crystal, case, theory, remark, result
amorphous In-Zn-O with In:Zn = 2:1, "O atom (bonded to 4 In at 2.10 to 2.25 Å), quenched structure 1, no defects", DFT (r2SCAN), such values missed their lab check; a learned potential made the glass, ¹⁷O quadrupolar coupling constant C_Q 2.41 MHz; asymmetry parameter of the nuclear quadrupole interaction 0.57
a-InGaZnO4 (cooling rate 3 K/ps), "O atom (bonded to 2 In and 2 Zn; 3.23 Å from the defect) at an O vacancy (charge +2; the missing O was bonded to 2 In and 1 Zn; nearest metals In at 2.2 Å, Zn at 2.5 Å, Ga at 2.9 Å, In at 3.4 Å and Zn at 3.5 Å)", LAK on r2SCAN geometries, such values missed their lab check; a learned potential made the glass, ¹⁷O quadrupolar coupling constant C_Q -2.68 MHz